Calculated properties

Q: What does r²SCAN on HSE06 geometries give for a defect pair of a Na-for-Zn substitution and an O vacancy in B4 ZnO (charge 0, spin 1/2, about Cs symmetry, nucleus: Zn with 3 O at 1.93 to 1.94 Å, with the most spin, mean of 2 alike) (remark: this charge is never the stable one; the isotropic part lacks core polarization)?
A: The isotropic hyperfine coupling constant of ⁶⁷Zn is 107 MHz and the Zn-67 anisotropic HFCC A_dip (A∥ = A_iso + 2A_dip) is 6.78 MHz.

Task: estimate the DD-PBE0 on HSE06 geometries result for a defect pair of a Mn-for-Ga substitution and a Zn-for-Ga substitution in wurtzite GaN (charge -1, spin 2, about Cs symmetry, nucleus: Zn with 4 N at 2.02 to 2.09 Å, part of the defect, 3.11 Å from the atom with the most spin) (remark: the isotropic part lacks core polarization).
Answer: isotropic hyperfine coupling constant of ⁶⁷Zn 2.45 MHz and Zn-67 anisotropic HFCC A_dip (A∥ = A_iso + 2A_dip) -0.12 MHz